Computed values

When Mn on Ga's site next to a vacancy of N in wurtzite GaN (P63mc) (charge +3, spin 2, about Cs symmetry, nucleus: N with 1 Mn at 1.91 Å and 3 Ga at 1.97 to 1.99 Å, 1.91 Å from the atom with the most spin) is calculated with r²SCAN on HSE06 geometries (remark: in a test radical the isotropic part was over 25% off the all-electron value), the ¹⁴N isotropic hyperfine coupling constant is -1.70 MHz and the axial part b of the ¹⁴N hyperfine interaction (A∥ = a_iso + 2b) is -1.50 MHz. When S on N's site next to S on N's site in wurtzite AlN (P63mc) (charge 0, atom: Al with 2 N at 1.86 to 1.87 Å, 2 S at 2.22 to 2.42 Å and 2 Al at 2.45 to 2.63 Å, 2.2 Å from the defect) is calculated with HSE06 ΔSCF on r²SCAN geometries (remark: such values missed their lab check, which had only other elements), the Al 2p core-level binding energy shift from the defect-free crystal is -1.31 eV.